When the point defect B(i) in IGZO (space group R3m) (orientationally averaged, ordered configuration, +3 charge state, without scattering by free carriers) is calculated with HSE06 (partly with r²SCAN force constants) + T-matrix and Boltzmann transport (remark: the same calculation in r2SCAN missed its lab check on dopants that give free carriers; the defect's scattering is probably a little low; the real, disordered material conducts heat much less well), the critical defect density nc for a 10% loss of lattice thermal conductivity (LTC) at 300 K is 9e+18 cm⁻³ and the critical defect density nc for a 50% loss of lattice thermal conductivity (LTC) at 300 K is 1.7e+20 cm⁻³.
When the point defect Pt(i) in zinc-blende gallium monoarsenide (neutral charge state) is calculated with PBEsol (partly with r²SCAN force constants) + T-matrix and Boltzmann transport (remark: the same calculation in r2SCAN missed its lab check; rough, as an atom is too loosely held to be harmonic), the critical defect density nc for a 10% loss of lattice thermal conductivity (LTC) at 300 K is 3.7e+18 cm⁻³ and the critical defect density nc for a 50% loss of lattice thermal conductivity (LTC) at 300 K is 5.7e+19 cm⁻³.